First-principles data

crystal & case & method & d$_{TS}$(Ni-N), breaking bond [Å] & imaginary frequency of the transition state (magnitude, rigid slab) [cm-1] & q$_{Bader}$(ads) at the TS [e] & ZPE correction to E$_a$,fwd [eV] \\
\hline
the reaction Ni(tmeda)* → Ni* + tmeda* on Si-terminated NiSi2(111) precovered with 5.2 Cl per nm² & 1.15 nm² cell, tmeda: tetramethylethylenediamine & rev-vdW-DF2 & 3.29 & 39 & 0.00 & -0.08 \\